Calculated properties

At the PBEsol on HSE06 geometries level, an N vacancy (charge +1; 2.7 Å into the amorphous Si2N2O from the interface; nearest its centre are O at 0.7 Å, Si at 1.9 Å and Si at 1.9 Å) in a stack of Si2N2O on Si(001) (remark: atoms' shifts narrowly missed their lab check; one small model of the interface; atoms move off their sites) shows an initial-state N 1s BE with the defect minus that without it, for one atom 2.8 Å from the defect center of 0.71 eV, a defect-induced initial-state N 1s binding-energy shift averaged over 2 atoms 2.9 Å from the defect center of 0.61 eV, an initial-state N 1s BE with the defect minus that without it, for one atom 3.1 Å from the defect center of 0.41 eV, an initial-state O 1s BE with the defect minus that without it, for one atom 3.1 Å from the defect center of 0.01 eV, an initial-state O 1s BE with the defect minus that without it, for one atom 3.2 Å from the defect center of 0.29 eV and an initial-state Si 2p BE with the defect minus that without it, for one atom 3.2 Å from the defect center of -0.24 eV.

At the PBEsol on HSE06 geometries level, interstitial H (charge -1; 0.5 Å into the amorphous SiO2 from the interface at the C face (000-1) of 4H-SiC; nearest its centre are H at 0.0 Å, O at 1.0 Å and C at 1.6 Å) in a stack of nitrided SiO2 layer on the basal faces of 4H-SiC (remark: atoms' shifts narrowly missed their lab check; one small model of the interface; its carriers may lie in a trap of the stack's own; the H stays a proton, with its electrons on the stack's own atoms) shows an initial-state N 1s BE with the defect minus that without it, for one atom 3.3 Å from the defect center of -0.47 eV, an initial-state Si 2p BE with the defect minus that without it, for one atom 3.4 Å from the defect center of -0.46 eV, an initial-state N 1s BE with the defect minus that without it, for one atom 3.6 Å from the defect center of -0.52 eV and an initial-state Si 2p BE with the defect minus that without it, for one atom 3.6 Å from the defect center of -0.45 eV.

At the PBEsol on HSE06 geometries level, interstitial H (charge 0; spin moment 1 μB; 0.3 Å into the Si from the interface; nearest its centre are H at 0.0 Å, N at 1.0 Å and Si at 2.3 Å) in a stack of Si3N4/Si(001) interface (remark: atoms' shifts narrowly missed their lab check; one small model of the interface; the H stays a proton, with its electrons on the stack's own atoms) shows an initial-state N 1s BE with the defect minus that without it, for one atom 1.0 Å from the defect center of -0.05 eV, a defect-induced chemical shift of the silicon 2p binding energy (initial state, one atom, lower-valued of 2 environments at 2.3 Å from the defect centre) of -0.40 eV, a defect-induced Si 2p BE shift without final-state effects (one atom 2.3 Å from the defect center, higher signed value of the 2 site types there) of 0.07 eV, an initial-state N 1s BE with the defect minus that without it, for one atom 2.5 Å from the defect center of 0.08 eV, an initial-state Si 2p BE with the defect minus that without it, for one atom 2.8 Å from the defect center of 0.19 eV and an initial-state N 1s BE with the defect minus that without it, for one atom 2.9 Å from the defect center of 0.04 eV.

According to PBEsol on r2SCAN geometries, interstitial O (1.8 Å into the amorphous Ta2O5 from the electrode's outer plane; nearest its centre are O at 0.0 Å, Ti at 1.8 Å and Ti at 1.9 Å) in a stack of amorphous Ta2O5 between TiN(001) electrodes with 5.2 more O per nm² (remark: atoms' shifts narrowly missed their lab check; one small model of the interface; includes a wider rearrangement of the stack) has an initial-state N 1s BE with the defect minus that without it, for one atom 2.5 Å from the defect center of -0.17 eV, an initial-state N 1s BE with the defect minus that without it, for one atom 2.6 Å from the defect center of -0.14 eV, an initial-state O 1s BE with the defect minus that without it, for one atom 2.8 Å from the defect center of -0.07 eV, a defect-induced chemical shift of the oxygen 1s binding energy (initial state, one atom, lower-valued of 2 environments at 2.9 Å from the defect centre) of 0.02 eV, a defect-induced O 1s BE shift without final-state effects (one atom 2.9 Å from the defect center, higher signed value of the 2 site types there) of 0.20 eV and an initial-state O 1s BE with the defect minus that without it, for one atom 3.0 Å from the defect center of -0.09 eV.

According to PBEsol on HSE06 geometries, interstitial H (charge +1; 5.1 Å into the Al0.25Ga0.75N from the interface at the N face (000-1) of Al0.25Ga0.75N; nearest its centre are H at 0.0 Å, N at 1.0 Å and Al at 2.0 Å) in a stack of Si3N4 on the polar planes of Al0.25Ga0.75N (remark: atoms' shifts narrowly missed their lab check; one small model of the interface) has a defect-induced initial-state N 1s binding-energy shift averaged over 2 atoms 2.7 Å from the defect center of 0.44 eV, a defect-induced initial-state N 1s binding-energy shift averaged over 2 atoms 3.1 Å from the defect center of 0.33 eV, a defect-induced initial-state Ga 2p binding-energy shift averaged over 2 atoms 3.2 Å from the defect center of 0.32 eV, an initial-state N 1s BE with the defect minus that without it, for one atom 3.2 Å from the defect center of 0.31 eV, an initial-state N 1s BE with the defect minus that without it, for one atom 3.3 Å from the defect center of 0.32 eV and an initial-state Ga 2p BE with the defect minus that without it, for one atom 3.4 Å from the defect center of 0.31 eV.

According to PBEsol on HSE06 geometries, an N vacancy (charge +1; 0.6 Å into the GaN from the interface; nearest its centre are O at 0.1 Å, Si at 1.8 Å and Ga at 2.1 Å) in a stack of SiO2 film on the GaN(1-100) substrate (remark: atoms' shifts narrowly missed their lab check; one small model of the interface; atoms move off their sites) has a defect-induced N 1s BE shift without final-state effects (one atom 3.3 Å from the defect center, higher signed value of the 2 site types there) of 0.60 eV.